Formula, Space group, System, Method, Result
NiTaO₄, "I4₁md, No. 109", "(110) slab, 4.6 Å thick film", r2SCAN+rVV10, magnetization M 0.17 Bohr magnetons per atom
ZnSbI, P21/m, -, r2SCAN+D3(BJ), calculated energy band gap 0.74 eV